crystal & symmetry & system & functional & remark & result & measured \\
\hline
Pd₂Co₃ & R-3m, No. 166 & +1.6% biaxial strain in the (001) plane & PBEsol & doubtful & strain energy 8.202 meV atom⁻¹ & - \\
CaSrZr₂O₆ & Cmmm, No. 65 & - & PBE0@PBE & - & calculated lowest direct band-gap energy E_dir 5.990 eV & - \\
MgCdTe₂ & I-42d, No. 122 & +3% uniaxial strain along [001], other dimensions held & PBEsol & - & average nearest-neighbor distance 2.822 Å; shortest center-to-vertex distance in the Te coordination polyhedron 2.816 Å; distance from Te to its farthest first-shell neighbor 2.838 Å & - \\
PbGe₅ & P2₁, No. 4 & +1% biaxial strain in the (001) plane & PBEsol & - & a 6.108 Å; lattice parameter b 6.135 Å; length of lattice vector c 7.322 Å; D_calc 6.904 g/cm^3; average nearest-neighbor distance 2.543 Å; shortest center-to-vertex distance in the Pb coordination polyhedron 2.787 Å & - \\
germanium dioxide & P4₁2₁2, No. 92 & at 6 GPa & GW (G₀W₀@PBE) & - & calculated lowest direct band-gap energy E_dir 5.596 eV & GeO2 (rutile, P42/mnm) at ambient pressure: band gap 4.68 eV \\
BTaC₂ & P6₃mc, No. 186 & - & RPBE & - & formation energy 0.46 eV atom⁻¹ & - \\
titanium dioxide & Pa-3, No. 205 & on the lattice of SnO2 & PET-MAD-S 1.6+D3(BJ) (machine-learned potential) & - & Hill shear modulus 71.77 GPa; E_Hill 182.4 GPa; stiffness matrix element C11 250.4 GPa; stiffness matrix element C12 73.76 GPa; stiffness matrix element C44 62.45 GPa; Poisson's ratio ν_H in the Hill approximation 0.271 & unstrained TiO2 (phase not stated): shear modulus 113 GPa (polycrystal, 298 K); unstrained TiO2 (rutile, P42/mnm): Young's modulus 283 GPa (ceramic); unstrained TiO2 (tetragonal): Poisson's ratio 0.268 (293 K, polycrystal average from single-crystal data) \\
FeNiB₂ & P2/c, No. 13 & - & MS2 & - & net magnetic moment μ 0.15 μB per atom & - \\